DFT results

PBEsol Born charges gives the cell's unreacted O-H bonds (4, held in place) around the step O-H* + Mo(NtBu)2(NMe2)2 → O-Mo(NtBu)2(NMe2)* + HNMe2 on low-cristobalite SiO2(101) (single-silanol coverage: 4.9 nm⁻²) (cell area 1.6 nm²) (remark: not checked against measurements; rough, from few k-points) a ΣI_IR of their stretches (before the step, E ∥ surface normal) of 24 km/mol.

PBEsol Born charges predicts that the cell's unreacted Si-H bonds (4, held in place) around the step Si-H* + Hf(NEtMe)4 → Si-Hf(NEtMe)3* + HNEtMe on Si(111), with one H on each top Si atom (1.2 nm² cell) (remark: not checked against measurements; rough, from few k-points) has a ΣI_IR of their stretches (before the step, E ∥ surface normal) of 46 km/mol.